Simulation summary

a-Si3N4 slab terminated by NH2 (4.3 nm⁻²) and NH (4.3 nm⁻²), reaction N-H* + GeCl4 → N-GeCl3* + HCl, surface cell area 1.16 nm², p = 10 Pa
functional: transition-state theory on optB88-vdW//r²SCAN+rVV10
remark: r2SCAN+rVV10 missed its lab check on sticking probabilities; its edge-sharing tetrahedra may be unusually reactive; one patch of a glass that a learned potential made; the adsorbed by-product has given its proton to another atom; the slab has a lower form
log10 of the reverse rate constant in s⁻¹ at 250 °C: 11.3

bare Ru(0001) surface, reaction HfI4 → HfI3* + I* at a full inhibitor layer of acetylacetone (enol) (bound by Hacac → C5H7O2* + ½ H2; 2.5 per nm²), surface cell area 1.57 nm², p = 10 Pa
functional: transition-state theory on r²SCAN+rVV10
remark: not checked against measurements; from a constrained structure, not a true saddle; other bonds change too; the inhibitors move aside, over an unknown barrier; with estimated vibrations
log10 of the reverse rate constant in s⁻¹ at 250 °C: 11.7